[rev-vdW-DF2] H–Si(100)(2×1) with one Si–H bond per dimer atom, band of the rock of CH3 bonded to C (mixed with the C-C stretch of CH2 bonded to C and Si; wag of CH2 bonded to C and Si; the highest in wavenumber of 3 such; one mode per cell) at the reacting site after the step Si-H* + Si(nPr)Cl3 → Si-Si(nPr)Cl2* + HCl, supercell cross-section 1.2 nm² (remark: the product may have lower forms): harmonic wavenumber = 1050 cm^-1
[r²SCAN+rVV10] bare α-quartz SiO2(0001), closed by siloxane bridges, band of the twist of CH2 bonded to C and N (4 modes per cell) at the reacting site after the step Hf(NEtMe)4 → Hf(NEtMe)3* + NEtMe*, 1.4 nm² cell (remark: such values missed their lab check in r2SCAN+rVV10; the product may have lower forms): intensity-weighted band centre (harmonic) = 1335 cm^-1